First-principles data

When a (100)-oriented In2Au3Pt surface (space group No. 12) (12.7 Å thick) is calculated with HSE, the work function φ is 4.5 eV.

When the (100) surface of ZrInAl2 (space group I-4m2) (6.0 Å film) is calculated with HSE, the work function φ is 4.2 eV.

When Sc2Fe3Cu (space group P63/mmc) is calculated with PBEsol+DMFT, the largest local d moment surviving at long times in the paramagnet is 1.236 Bohr magnetons, the largest instantaneous d-shell magnetic moment is 2.120 Bohr magnetons and the quasiparticle mass renormalisation is 2.731.

In the lab, undoped ZnS (β, F-43m) shows a band gap of 3.54 eV (300 K). We ran DD-r2SCANH on Co_Zn in cubic zinc(II) sulfide (6.25% Co doping) (remark: doubtful: the step to a band edge, which was taken from another method's bands, may not hold here) and found that its calculated widest DOS gap near the Fermi level EF is 3.715 eV and its calculated HOMO-LUMO gap is 3.715 eV.

We ran AM05 on CuZr2Te4 (space group No. 141) and found that its mean density of states in a window of roughly ±0.4 eV centred on EF is 0.487 states/eV per atom.

We ran DFT-LDA on an ultrathin sheet of Al3GaN3Sb (space group No. 156) (layer number N = 1) (remark: doubtful: the differences between the cells may be largely numerical noise or rounding) and found that its work function φ is 4.8 eV.

We ran DFT-LDA on a (110)-oriented NiPtCo4 surface (space group No. 25) (8.2 Å thick) and found that its work function φ is 5.4 eV.

We ran RS-DDH on boron-site zinc in tetragonal NaBTiO<sub>4</sub> (space group I-4, tetragonal) (1 in 5) (remark: doubtful: the k-mesh, or the interpolation on it, may be too coarse) and found that its calculated widest DOS gap near the Fermi level EF is 6.020 eV and its calculated HOMO-LUMO gap is 0.000 eV.

When an ultrathin sheet of GaInSeTe (space group No. 156) (layer number N = 1) is calculated with r2SCAN+D3(BJ)-ATM, the formation energy from the elements is -0.4 eV/atom.

We ran r²SCAN on SrCaTi2O6 (space group I-42m) (remark: doubtful) and found that its electron effective mass m* is 0.84 mₑ.

We ran GGA-PBEsol on a (001)-oriented CrTi2CN2 surface (space group No. 71) (13.3 Å thick) and found that its work function φ is 3.3 eV.

We ran HSE on Zr_Ca in Al4AuPd3Ca2 (space group No. 115) (sublattice concentration 1/8) (remark: doubtful: it includes the strain energy of another functional's geometry) and found that its energy of substitution is 0.6 eV.

When a (010)-oriented MnCrY2O6 surface (space group No. 14) (8.5 Å thick) is calculated with r²SCAN (remark: not the ground state), the surface energy σ is 1.4 J m⁻².

We ran AM05 on BiRhBaO6 (space group No. 149) and found that its calculated widest DOS gap near the Fermi level EF is 1.092 eV and its calculated HOMO-LUMO gap is 0.000 eV.

We ran r2SCAN+rVV10 on Mo2O2Br3Cl5 (space group No. 1) and found that its energy relative to the composition-weighted average of MoOBr4 and MoOCl4 in their I4 forms is 3.026 meV per atom.

When Pt_i× in PtCaGe (space group No. 157) (27 atoms/cell) is calculated with r²SCAN, the mean density of states in a window of roughly ±0.4 eV centred on EF is 0.324 states/eV per atom.